DFT results

With r2SCAN+SOC, we obtain for RhPt3 (Pm-3m) a density of states N(E) averaged over approximately EF ± 0.2 eV of 1.565 states/eV per atom.